{"compound": "Nb2O5", "space_group": "Fdd2", "experiment": "Nb2O5 (phase not stated): density 4.6 g/cm³ (given as specific gravity)", "method": "PBEsol", "remark": "doubtful", "density [g/cm³]": 2.615, "length of lattice vector a [Å]": 11.37, "c-axis length [Å]": 5.456}
{"compound": "trigonal Ga2HfSc3C2", "space_group": "P3m1, trigonal", "method": "r2SCAN", "density [g/cm³]": 5.859, "mean nearest-neighbour (NN) spacing [Å]": 2.448, "length of lattice vector a [Å]": 3.300, "c-axis length [Å]": 14.33, "mean distance between the gallium site and the 12 closest atoms [Å]": 3.157}
{"compound": "cubic AgLiPtSb", "space_group": "F-43m, cubic", "method": "r2SCAN", "density [g/cm³]": 10.46, "mean nearest-neighbour (NN) spacing [Å]": 2.813, "length of lattice vector a [Å]": 6.497, "mean distance between the lithium site and the 8 closest atoms [Å]": 2.813}
{"compound": "orthorhombic Co4SiGe", "space_group": "Imma, orthorhombic", "method": "PBEsol", "density [g/cm³]": 8.150, "mean nearest-neighbour (NN) spacing [Å]": 2.278, "length of lattice vector a [Å]": 4.874, "cell parameter along the b axis [Å]": 4.879, "c-axis length [Å]": 11.53, "mean distance between the Co site and its first-shell neighbors [Å]": 2.438}